Computed values

According to r²SCAN, Ti at the coincidence interface between Ir(111) and bcc Ta(110) (most favourable solute site, one atom per 0.77 nm² of interface, 6:5 surface-cell matching, twisted by 19.5°, Ta lattice strained 0.8% and -1.3%) (remark: an idealized interface, with no sites tried inside the Ta) has a shortest Ti-Ir distance from the solute of 2.64 Å, a Bader charge of the Ti solute of 1.61 e, a Hirshfeld magnetic moment of the Ti solute of 0.00 μB and a Voronoi volume of the Ti solute of 14.1 Å³.